[DFT (PBE)] Rb2SnO2 (No. 19), (001) in-plane biaxial strain of -1%: strain energy Es = 0.747 meV per atom, average in-plane stress (tensile positive) = -0.455 GPa
[r2SCAN meta-GGA] w-BN (No. 186), (0001) in-plane biaxial strain of +2.4%: strain energy Es = 21.60 meV per atom, average in-plane stress (tensile positive) = 23.69 GPa
[DFT (PBEsol)] ZrMoN2 (C2/m), +1.6% biaxial strain in the (001) plane, other dimensions held (remark: doubtful): strain energy Es = 9.034 meV per atom
[PET-MAD-S 1.6 (machine-learned potential)] ordered Ba0.5Sr0.5TaO3 (No. 123), +0.8% uniaxial deformation along [100]: strain energy Es = 0.889 meV per atom, uniaxial tensile stress (negative in compression) = 2.683 GPa
[DFT (PBEsol)] ordered Mg0.5Zn0.5SnO3 (No. 6), +1.5% strain along [010], no Poisson relaxation: strain energy Es = 1.409 meV per atom, uniaxial tensile stress (negative in compression) = 2.924 GPa
[Buckingham (force field)] TiO2(B) (C2/m), +1.5% uniaxial strain along [010]: strain energy Es = 2.414 meV per atom, uniaxial tensile stress (negative in compression) = 4.264 GPa
[PBE+D3(BJ)] Hg4Se3S (P-43m), -1.2% biaxial strain in the (001) plane: strain energy Es = 0.809 meV per atom, average in-plane stress (tensile positive) = -0.390 GPa
[PET-OMat-S+D3(BJ) (machine-learned potential)] ZrSnO4 (P-3m1), +0.75% biaxial strain in the (0001) plane: strain energy Es = 1.816 meV per atom, average in-plane stress (tensile positive) = 2.823 GPa
[PBEsol+D3(BJ)] MgZnO2 (R-3m), -3% uniaxial strain along [0001]: strain energy Es = 7.463 meV per atom, uniaxial tensile stress (negative in compression) = -8.336 GPa
[MACE-MPA-0 (machine-learned potential)] AuGa3 (No. 38), [010]–[100] shear strain: +3%: strain energy Es = 0.363 meV per atom, shear stress τ = 0.203 GPa
[DFT (PBE)] ordered Cd0.5Zn0.5Se0.5S0.5 (No. 25), (001) in-plane biaxial strain of -3%: strain energy Es = 9.373 meV per atom, average in-plane stress (tensile positive) = -1.961 GPa
[DFT (PBEsol)] MnFe2Ni9 (No. 65), biaxially strained by -1.5% in the (001) plane, cell otherwise fixed (remark: doubtful): strain energy Es = 7.344 meV per atom
[SevenNet-0 (machine-learned potential)] cubic SrTiO3 (Pm-3m), +2.4% uniaxial strain along [111], other dimensions held: strain energy Es = 6.325 meV per atom, uniaxial tensile stress (negative in compression) = 6.773 GPa
[GFN1-xTB (tight binding)] ZrTi6N7 (No. 166), +1.5% uniaxial deformation along [1-100]: strain energy Es = 2.222 meV per atom, uniaxial tensile stress (negative in compression) = 4.515 GPa
[Stillinger-Weber (force field)] CdZn3Se4 (P-43m), -0.8% biaxial strain in the (001) plane: strain energy Es = 0.970 meV per atom, average in-plane stress (tensile positive) = -0.818 GPa
[rigid-ion Morse (force field)] ordered Zr0.5Ti0.5O2 (No. 119), biaxially strained by +4.5% in the (001) plane, cell otherwise fixed: strain energy Es = 72.44 meV per atom, average in-plane stress (tensile positive) = 17.41 GPa